First-principles data

- Ni<sub>18</sub>SiSb<sub>17</sub> (space group P-62m): r²SCAN net moment 0.0 μB per atom
- Li<sub>2</sub>PtSi<sub>3</sub> (space group P6<sub>3</sub>/mmc): r²SCAN net moment 0.0 μB per atom